DFT results

## Si(001) surface covered with Si2N2O, Si dangling bond (backed by three Si, a centre of the Pb family) near the interface, d_int = 0.9 Å (in Si, from interface #1)
TASK results
remark: one site in one model; the same calculation in HSE06 failed its lab check
(0/-1) charge transition level above the Si VBM: 0.98 eV

## O vacancy near the interface of HfO2/SiO2 on the Si(110) substrate, first SiO2/a-HfO2 interface (no. 2), 4.8 Å inside the HfO2, site coordination 3 Hf
TASK results
remark: one site in one model; one charge is only metastable; not converged with the cell's size; a lower structure may be missing; the same calculation in HSE06 missed its lab check
(+2/+1) charge transition level above the Si VBM: 1.11 eV

## an N vacancy with added 2 F near the interface of Si3N4 on Si(001), 0.1 Å into the Si from interface 1
HISS results
remark: one site in one model; one charge is only metastable; the same calculation in HSE06 missed its lab check
(0/-1) charge transition level above the Si VBM: 1.66 eV

## interstitial H near the interface of SiO2 on Si(110), 1.5 Å into the Si from interface 1, bonded to 2 Si at charge +1, bonded to 1 Si at charge -1
DFT-HSE06 results
remark: one site in one model; its depth differs with its charge; this method missed its lab check
(+1/-1) charge transition level above the Si VBM: 1.00 eV
(+1/-1) charge transition level below the CBM of Si: 0.12 eV
Fermi level above the amorphous SiO2 VBM at which charge states +1 and -1 have equal formation energy: 4.54 eV
separation between the amorphous SiO2 conduction-band edge and the +1/-1 trap level, EC − Et: 2.93 eV

## an O vacancy near the interface of Hf0.5Zr0.5O2/SiO2 on Si(001), 3.7 Å into the amorphous Hf0.5Zr0.5O2 from interface 3, the second interface of SiO2 with Hf0.5Zr0.5O2, at a site bonded to 2 Hf + 1 Zr
TASK results
remark: one site in one model; a metastable level in HSE06; not converged with the cell's size; a lower structure may be missing; the same calculation in HSE06 missed its lab check
(+2/+1) charge transition level above the Si VBM: 0.67 eV

## Si dangling bond (backed by two Si and one O) with Sb in place of the Si near the interface of HfO2 on Si(001), 0.5 Å deep in Si, interface 1, top HfO2/Si(001) interface
TASK results
remark: one site in one model; the same calculation in HSE06 missed its lab check
(0/-2) charge transition level above the Si VBM: 0.95 eV

## Si(001) surface covered with Si4O5N2, Si dangling bond (backed by three Si, a model of the Pb1 centre) with added O near the interface, d_int = 1.1 Å (in Si, from interface #2)
DFT-HSE06 results
remark: one site in one model; a metastable level; a lower structure may be missing; the passivant also bonds to other atoms; a nearby site is lower; a lower state of another sort isn't counted; includes a wider rearrangement of the stack; this method missed its lab check
(+1/0) charge transition level above the Si VBM: 0.18 eV

## Si dangling bond (backed by two Si and one O) with P in place of the Si near the interface of Al2O3 on Si(001), 0.6 Å deep in Si, interface 1, top Al2O3/Si(001) interface
DFT-r2SCAN results
remark: one site in one model; the defect moves or rebonds away from this site; the same calculation in HSE06 missed its lab check
(-1/-2) charge transition level above the Si VBM: 0.43 eV